Compound, Symmetry, System, Method, Ionization energy [eV]
(001) Li4NH surface, "I41/a, no. 88", 7.4 Å film, PBE+D4, 2.38
Mg2Ge3O8, -, "(100)-cut slab, about 10 Å thick (on the ordered crystal's own axes), with Zn for the outermost Mg", HSE06@PBE, 8.28
Cd2SSe, R3m, "(11-20) surface, 8.4 Å film", PBE+D4, 5.82
SrH2, -, "(001)-cut slab, about 14 Å thick, with Cl for the outermost H", DFT-PBE, 5.60